According to TM, an atomically thin sheet of Ta2Te3 has a work function of 4.30 eV. According to HISS, Rh5Ge2Si(100) (Pbam, #55) (d_slab = 13.4 Å) has a work function of 4.63 eV. At the HSE06 level, Bi substituting for Se (site 1 of 2) in a sheet of Zr3S2Se4 (1 in 12) shows a work function of 5.16 eV. According to r²SCAN+SOC, Pd2AuSi4(10-11) (R-3m, #166) (d_slab = 10.0 Å) has a work function of 4.91 eV. At the r2SCAN level, Ba2CaNbO6(010) (C2/m, #12) (d_slab = 11.9 Å) shows a work function of 5.63 eV. According to r²SCAN+rVV10, MgSc3Ni2(110) (P4/mmm, #123) (d_slab = 8.9 Å) has a work function of 3.51 eV. According to AM05, LaFeGe3(100) (I4mm, #107) (d_slab = 6.5 Å) has a work function of 3.72 eV. At the HLE16 level, SmScO3(100) (Pnma, #62) (d_slab = 8.6 Å) shows a work function of 6.70 eV. At the optPBE-vdW level, a (110)-oriented slab of Cu4Al (slab thickness ca. 12 Å, Miller indices {210} referred to the underlying cubic lattice) shows a work function of 4.47 eV. According to r2SCAN, Sc4CoCu3(110) (P4/mmm, #123) (d_slab = 8.9 Å) (remark: doubtful) has a work function of 3.63 eV. At the PBEsol level, YbFe2Ge2(100) (I4/mmm, #139) (d_slab = 7.7 Å) shows a work function of 4.08 eV. According to r²SCAN+D3(BJ), Rh2CuAl(110) (Fm-3m, #225) (d_slab = 10.4 Å) has a work function of 4.90 eV.